Formula & Space group & Theory & Formation energy [eV per atom] \\
\hline
monoclinic Zr2TiS3H3Br3 & #8 & r2SCAN+D3(BJ) & -1.4 \\